DFT results

Compound  Symmetry  Theory  Result
CsMnZr6I14  #64  r²SCAN+rVV10  average volume of cesium atoms by Bader partitioning 39.8 Å3; average volume of manganese atoms by Bader partitioning 23.3 Å3; average volume of zirconium atoms by Bader partitioning 15.6 Å3; average volume of iodine atoms by Bader partitioning 43.5 Å3
NaFeAmWO6  #4  r²SCAN+U  average volume of sodium atoms by Bader partitioning 8.3 Å3; average volume of iron atoms by Bader partitioning 9.3 Å3; average volume of americium atoms by Bader partitioning 16.4 Å3; average volume of tungsten atoms by Bader partitioning 8.7 Å3; average volume of oxygen atoms by Bader partitioning 12.9 Å3
BaZn3In2O7  P63mc  r²SCAN  average volume of barium atoms by Bader partitioning 25.4 Å3; average volume of zinc atoms by Bader partitioning 10.5 Å3; average volume of indium atoms by Bader partitioning 12.7 Å3; average volume of oxygen atoms by Bader partitioning 14.0 Å3
SrY2S4  #122  r²SCAN  average volume of strontium atoms by Bader partitioning 17.0 Å3; average volume of yttrium atoms by Bader partitioning 14.7 Å3; average volume of sulfur atoms by Bader partitioning 27.2 Å3
copper(II) hexafluorozirconate (CuZrF6)  #139  r²SCAN+U  average volume of copper atoms by Bader partitioning 8.7 Å3; average volume of zirconium atoms by Bader partitioning 9.9 Å3; average volume of fluorine atoms by Bader partitioning 16.2 Å3
C6H7Cl2N  #2  r²SCAN+rVV10  average volume of carbon atoms by Bader partitioning 9.8 Å3; average volume of hydrogen atoms by Bader partitioning 4.9 Å3; average volume of nitrogen atoms by Bader partitioning 12.8 Å3; average volume of chlorine atoms by Bader partitioning 30.6 Å3
Ta15W  #221  r²SCAN  average volume of tantalum atoms by Bader partitioning 17.7 Å3; average volume of tungsten atoms by Bader partitioning 20.3 Å3
MgNiPdZn  #216  r²SCAN  average volume of magnesium atoms by Bader partitioning 5.1 Å3; average volume of nickel atoms by Bader partitioning 15.8 Å3; average volume of palladium atoms by Bader partitioning 20.7 Å3; average volume of zinc atoms by Bader partitioning 12.9 Å3